Calculated properties

Formula, Symmetry, Case, Theory, Remark, Result
a-InGaZnO4 (cooling rate 3 K/ps), -, "O atom (bonded to 2 In and 1 Zn; 2.85 Å from the defect) at interstitial H (charge -1; as a hydroxyl; nearest metals In at 2.5 Å, In at 2.5 Å, In at 2.7 Å, Zn at 2.8 Å and Zn at 2.8 Å)", LAK on r²SCAN geometries, "such values missed their lab check; a learned potential made the glass; it may ionize in a larger cell; metals trap two of the electrons, and in HSE06 such forms are almost never as stable as charge +1; includes a lasting rearrangement of the glass", quadrupole coupling C_Q of ¹⁷O 4.22 MHz
cristobalite-like GeSe2, I-42d, interstitial P, DD-RSH-CAM, a lower state may be missing; a charge may not be stable; a further charge may be stable; this method missed its lab check, lowest stable charge -1 e
gas-phase SiCl4 + Al(C2H5)3 ligand-exchange product complex before dissociation into SiCl3CH2CH3 and Al(C2H5)2Cl, -, spin singlet, ωB97M-V//ωB97X-D3(BJ), not checked against measurements, enthalpy at 298 K relative to the separated reactants -152.0 kJ/mol
gas-phase dissociative ionization e⁻ + AlCl2(dmae) → AlCl(dmae)⁺ + Cl + 2 e⁻, -, dmae: 2-dimethylaminoethoxo, PBE0-D3(BJ)//ωB97X-D3(BJ), not checked against measurements, thermochemical threshold energy at 0 K 10.94 eV
"one Ti atom on free-standing pristine graphene, at 4% biaxial tension", -, at the transition state for passing through, r²SCAN+rVV10, -, distance from the sheet's mid-plane 0.41 Å; Bader charge of Ti 1.67 e; Hirshfeld moment of Ti 0.58 μB; net spin moment 2 μB; shortest Ti-C distance 1.94 Å; deformation energy of the sheet 11.79 eV
Hf0.5Zr0.5O2 (polar orthorhombic Pca2₁) doped with Y on 6.25% of the cation sublattice and charge-balanced by vacancies on 1.56% of O sites, -, "single-domain (111) epitaxial film at -2% in-plane biaxial strain, single Hf15Zr15Y2O63 SQS, 1 ∥ long axis, 3 ∥ polarization defined relative to the fluorite phase", r²SCAN+rVV10, not checked against measurements, elastic constant C11 414 GPa; elastic constant C22 401 GPa; elastic constant C33 389 GPa; elastic constant C23 138 GPa; elastic constant C13 141 GPa; elastic constant C12 178 GPa
Ni substituting for one Ta atom at a depth of 1.2 Å in Si-terminated TaSi2(10-12), -, -, rev-vdW-DF2, -, height of Ni above the clean surface's top atoms -1.58 Å; displacement of Ni from the lattice site 0.42 Å; distance from Ni to the nearest Si 2.37 Å; distance from Ni to the nearest Ta 2.86 Å; Bader charge of Ni -0.35 e; largest displacement of a host atom 0.66 Å
gas-phase ion-pair formation e⁻ + Ru(Me-amd) → Ru⁺ + Me-amd⁻ + e⁻, -, "Me-amd: N,N'-dimethylacetamidinato", CCSD(T)//ωB97X-D3(BJ), not checked against measurements; a ground state's spin is unsure; an atom's spin-orbit lowering may be too small, thermochemical threshold energy at 0 K 8.36 eV
SrHfO3 perovskite (2 Ta_Hf + 1 Sr vacancy per 8 f.u.), -, "energetically preferred among sampled configurations, mechanically free, P1 structure", DD-PBE0 on r²SCAN+rVV10 geometries, not checked against measurements, calculated band gap 5.68 eV
CH2OH* → CH2* + OH* on Mo(111), -, -, harmonic transition-state theory on optB88-vdW//rev-vdW-DF2, the same calculation in rev-vdW-DF2 missed its lab check on barriers, "log10 of the forward rate constant in s⁻¹ (200 °C) 10.3; log10 of the forward rate constant in s⁻¹ (300 °C) 10.8; log10 of the forward rate constant in s⁻¹ (400 °C) 11.3; log10 of the backward rate constant in s⁻¹ (300 °C, per site at unit coverages) -2.0"
a single O adatom on Ir(111), -, -, transition-state theory on r²SCAN+rVV10, this method missed its lab check on barriers, rate per path of hopping in the easiest direction (25 °C) 1400 s⁻¹; rate per path of hopping in the easiest direction (100 °C) 140000 s⁻¹; rate per path of hopping in the easiest direction (250 °C) 2.4e+07 s⁻¹; rate per path of hopping in the easiest direction (400 °C) 4.3e+08 s⁻¹
beta-Ga2O3, C2/m, "interstitial N, net spin 1 μB at charge 0 and 0 μB at charge -1, in a metastable form at charge -1", r²SCAN + one-dimensional multiphonon theory with HSE06 coupling, "a lower electronic state was found; the host also self-traps holes; other routes probably dominate; such values missed their lab check badly, and real capture can be far faster", direct multiphonon capture cross-section at 300 K (hole capture at charge -1) 1.7e-19 cm²
"Y,Gd-codoped m-ZrO2 (P21/c), 6.25% Y and 6.25% Gd per cation site, compensating V_O on 3.12% of O sites", -, "zero external stress, random alloy modelled by one Zr28Y2Gd2O62 SQS", HSE06 on r²SCAN+rVV10 geometries, not checked against measurements; a more distorted form of the stress-free polar phase is lower; 4f levels left out, highest filled level relative to the polar Pca21 phase's (aligned at the anions) -0.05 eV; lowest empty level relative to the polar Pca21 phase's (aligned at the anions) 0.04 eV
gas-phase reaction SiCl3(OiPr) → SiHCl3 + Me2CO, -, -, transition-state theory on ωB97M(2)//PBE0-D3(BJ), not checked against measurements, log10 of the high-pressure rate constant in s⁻¹ (200 °C) -19.7; log10 of the high-pressure rate constant in s⁻¹ (300 °C) -14.0; log10 of the high-pressure rate constant in s⁻¹ (400 °C) -9.9
hydroxylated m-ZrO2(-111) surface at a bridging OH coverage of 4.5 nm⁻², -, "band of the bend of OH bonded to two Zr (the highest in wavenumber of 4 such; one mode per cell) at the reacting site after the step O-H* + MoO2Cl2 → O-MoO2Cl* + HCl, simulation cell of 1.3 nm²", rev-vdW-DF2, not checked against measurements; the product may have lower forms, "infrared intensity (per cell, field normal to the surface) 0.0 km/mol"
Se-site C in free-standing 1T-PtSe2 single layer, -, -, r²SCAN+rVV10 + SOC, such values missed their lab check, transition level above valence band (0/-1) 1.51 eV; transition level below conduction band (0/-1) -0.11 eV; transition level relative to the vacuum level (0/-1) -4.24 eV